Relaxed structures from a DFT study of these cases:
- an O vacancy with added 2 F near the interface of amorphous Al2O3 on SnO(001)
- an O vacancy near the interface of amorphous Al2O3 on SnO(001)

They can include metastable forms and reference structures, such as a clean host or a free molecule. Learned potentials proposed many of the starting structures, and made any amorphous part.

A periodic cell (Al50F2O122Sn48), relaxed in HSE06+D3(BJ):
222
Lattice="10.7281 0 0 0 10.7281 0 0 0 28.4067" pbc="T T T"
Sn 7.234 2.071 1.721
Sn 4.655 4.764 1.721
Sn 10.077 4.844 1.712
Sn 7.243 7.474 1.706
Sn 9.815 10.216 1.748
Sn 1.887 2.161 1.789
Sn 1.875 7.599 1.927
Sn 4.37 10.13 1.888
O 8.703 3.459 2.755
O 8.702 6.146 2.823
O 3.321 6.2 2.806
O 5.769 0.702 2.859
O 0.432 0.868 2.872
O 6.016 6.071 2.901
O 5.778 8.754 2.851
O 8.471 8.821 2.925
O 0.416 8.928 2.947
O 3.093 0.821 3.043
O 8.456 0.794 2.997
O 6.023 3.381 2.951
O 0.648 3.548 2.998
O 3.338 3.496 2.953
O 0.658 6.241 2.979
O 3.09 8.835 3.186
Sn 9.906 2.177 4.04
Sn 7.375 4.765 3.99
Sn 7.141 10.139 4.048
Sn 4.589 2.123 4.088
Sn 1.998 4.844 4.077
Sn 4.608 7.418 4.076
Sn 9.883 7.51 4.055
Sn 1.726 10.258 4.156
Sn 10.086 4.764 6.549
Sn 1.931 2.124 6.567
Sn 7.296 2.062 6.557
Sn 4.724 4.779 6.558
Sn 7.339 7.432 6.555
Sn 1.978 7.49 6.562
Sn 4.551 10.144 6.565
Sn 9.909 10.127 6.569
O 8.724 3.394 7.633
O 5.927 8.782 7.638
O 5.88 0.728 7.697
O 8.562 0.717 7.746
O 0.521 0.766 7.659
O 3.2 0.786 7.728
O 6.041 3.413 7.74
O 3.354 3.466 7.663
O 0.72 6.128 7.708
O 6.081 6.094 7.745
O 8.759 6.081 7.67
O 3.4 6.152 7.66
O 0.556 8.816 7.682
O 0.668 3.449 7.774
O 3.247 8.825 7.773
O 8.609 8.752 7.754
Sn 4.621 2.099 8.841
Sn 9.982 2.078 8.834
Sn 7.417 4.742 8.831
Sn 2.047 4.801 8.833
Sn 10.031 7.434 8.839
Sn 4.673 7.462 8.837
Sn 7.24 10.104 8.847
Sn 1.879 10.16 8.845
Sn 7.319 2.003 11.349
Sn 1.99 2.053 11.293
Sn 10.155 4.628 11.295
Sn 4.827 4.781 11.279
Sn 7.413 7.422 11.347
Sn 2.137 7.463 11.322
Sn 9.981 10.066 11.337
Sn 4.641 10.165 11.406
O 3.407 3.46 12.266
O 0.558 0.674 12.418
O 8.767 3.303 12.396
O 0.843 6.048 12.425
O 8.895 5.982 12.442
O 3.53 6.148 12.422
O 6.05 8.797 12.442
O 8.597 0.609 12.474
O 3.235 0.796 12.535
O 0.727 3.351 12.541
O 6.094 3.44 12.49
O 6.21 6.101 12.538
O 0.657 8.713 12.469
O 5.93 0.748 12.599
O 8.747 8.626 12.607
O 3.348 8.826 12.578
Sn 10.166 7.313 13.449
Sn 2.176 4.706 13.548
Sn 10.04 2.012 13.632
Sn 7.483 4.682 13.624
Sn 4.635 2.16 13.676
Sn 4.779 7.435 13.66
Sn 7.318 10.087 13.701
Sn 1.938 10.155 13.66
O 10.707 4.729 15.646
F 4.961 10.664 15.604
Al 10.664 6.679 16.044
O 1.74 6.376 16.399
F 3.283 8.807 16.414
Al 1.469 4.632 16.707
O 0.245 8.291 16.814
O 9.034 6.092 16.908
Al 9.569 4.392 16.965
Al 4.276 10.153 17.042
O 0.543 1.51 17.211
O 2.584 3.462 17.184
O 8.865 10.704 17.312
O 8.614 2.959 17.354
Al 2.236 7.782 17.499
O 5.816 3.869 17.656
Al 9.828 9.235 17.692
Al 9.672 1.509 17.774
Al 2.117 1.927 17.801
O 3.342 0.612 17.863
O 8.234 8.461 17.96
O 5.621 9.355 17.951
O 0.198 4.566 18.111
Al 7.329 10.13 18.158
Al 7.028 2.831 18.303
Al 8.213 6.755 18.325
O 3.86 7.007 18.367
O 6.637 1.11 18.626
O 6.505 6.504 18.691
O 2.39 9.189 18.767
O 1.448 6.905 18.865
Al 5.333 7.83 18.861
Al 5.764 4.882 19.043
O 10.435 9.318 19.359
O 9.385 1.468 19.462
Al 0.269 5.715 19.466
Al 2.822 0.033 19.646
O 2.044 1.748 19.637
O 9.234 6.075 19.611
Al 3.01 6.089 19.67
O 7.06 3.906 19.806
Al 1.246 8.451 19.978
O 7.552 10.004 19.966
O 4.437 5.112 20.244
O 1.727 4.867 20.269
Al 6.267 0.638 20.383
O 4.396 0.386 20.523
O 5.485 8.236 20.617
Al 9.28 9.787 20.585
Al 1.926 3.122 20.762
O 0.282 7.166 20.915
Al 9.819 1.923 21.008
O 2.814 7.206 21.063
O 1.817 9.807 21.065
O 6.067 2.132 21.346
Al 9.228 6.51 21.408
O 8.666 8.281 21.391
Al 6.962 8.848 21.526
O 0.437 2.871 21.603
Al 7.111 3.69 21.592
O 9.869 0.277 21.737
O 3.451 3.033 21.667
Al 4.44 1.595 21.863
O 8.699 2.981 21.864
O 7.687 5.632 21.899
Al 4.296 7.756 21.881
Al 4.168 4.685 22.127
Al 1.323 6.253 22.093
O 6.643 10.528 22.064
O 10.414 5.385 22.344
O 4.819 6.3 22.642
Al 1.962 9.289 22.728
Al 9.97 3.717 22.934
O 5.833 4.147 22.948
O 2.489 5.108 22.884
O 3.718 9.038 22.943
Al 6.532 6.165 23.114
O 6.617 8.071 23.063
O 1.368 7.664 23.258
Al 10.341 0.421 23.464
O 4.206 0.916 23.471
Al 7.215 0.453 23.564
O 1.174 10.424 23.785
O 10.329 2.119 23.908
O 8.788 10.515 24.043
O 7.126 2.109 24.068
O 8.963 4.23 24.332
Al 4.519 9.801 24.319
Al 5.69 3.172 24.622
O 3.833 3.486 24.608
Al 2.508 4.65 24.61
O 6.981 6.46 24.799
O 6.26 10.226 24.768
Al 6.757 8.264 24.873
Al 3.567 1.649 25.023
Al 1.314 7.272 24.96
O 0.917 4.12 25.164
O 4.975 8.245 25.249
Al 8.226 2.82 25.384
O 2.751 6.252 25.416
Al 0.324 2.361 25.545
O 10.534 6.543 25.461
O 1.93 1.653 25.635
O 3.444 10.45 25.569
Al 9.938 4.852 25.684
O 5.132 1.849 25.814
O 6.808 3.855 25.843
O 1.292 8.746 25.816
Al 8.935 10.423 25.834
Al 1.52 10.557 25.777
O 10.528 0.406 25.936
O 8.323 8.686 25.963
O 7.865 1.011 26.345
Al 6.913 5.537 26.304
Al 4.171 7.047 26.301
Al 6.165 0.571 26.359
O 9.694 3.144 26.422
Al 9.451 7.384 26.654
O 8.613 5.808 26.821
O 5.413 6.069 26.964
Al 3.736 9.845 27.334
O 3.288 8.094 27.43
O 5.38 10.339 27.521
Al 1.451 8.554 27.625
O 2.002 10.272 27.652
O 10.533 7.988 27.865
